{"formula": "initially bare Ge(100), with buckled dimers (p(2×2)), after adsorbing 1.6 HF per nm²", "case": "1.28 nm² cell", "xc": "r2SCAN+rVV10", "remark": "from a provisional projection", "pre-modification mean ICOHP of the Ge-Ge back bonds that survive, at surface Ge that becomes bonded to 1 added F [eV]": -4.59, "⟨ICOHP⟩ of intact Ge–Ge backbonds, after modification, surface Ge with 1 added F [eV]": -5.09}